Computed values

Crystal  Space group  Case  Method  Remark  Result
RhNiY2  #51  1 + 1 superlattice  DFT (r2SCAN)  -  N(E) within ~0.4 eV of EF 0.502 states/eV per atom
Mn2CoGa  F-43m  -  LAK  doubtful: the run may have ended in a false, metastable or unconverged electronic or spin state  reflectance (589 nm) 44.16 %; 589 nm refractive index 2.563; extinction coefficient k at 589 nm 2.380; 193 nm refractive index 1.545; extinction coefficient k at 193 nm 1.800
AuO  #12  -  TASK  -  strong optical absorption onset E_onset at 10 μm⁻¹ 0.829 eV; reflectance (589 nm) 35.75 %; 589 nm refractive index 3.475; extinction coefficient k at 589 nm 1.268; 193 nm refractive index 1.929; extinction coefficient k at 193 nm 1.380
BaSb2  P21/m  -  DFT-PBEsol  -  mean atomic volume 34 Å^3/atom
MoTa2ZrS8  #8  -  optPBE-vdW  doubtful: it includes the strain energy of another functional's geometry  E_f -1.2 eV/atom
Zr4TeSe  #12  -  HSE12s  -  N(E) within ~0.4 eV of EF 0.454 states/eV per atom
Ni2Co2Ir  #83  1 + 1 superlattice  MS-B86bl  -  N(E) within ~0.4 eV of EF 1.037 states/eV per atom; spin polarization around the Fermi energy -19.76 %; largest on-site spin moment 1.851 μB
SnCuCo2  #38  -  DFT (r2SCAN)  -  net magnetic moment μ 0.7 μ_B/atom